First-principles data

Fe3Ru (Pm-3m) | DFT-r2SCAN (remark: doubtful: it includes the strain energy of another functional's geometry) | alloy formation energy referenced to the Fm-3m phases of ruthenium and iron: 36.81 meV per atom
tetragonal FeRu (P4/mmm, #123) | DFT-PBE (remark: doubtful) | alloy formation energy referenced to the Fm-3m phases of ruthenium and iron: 38.39 meV per atom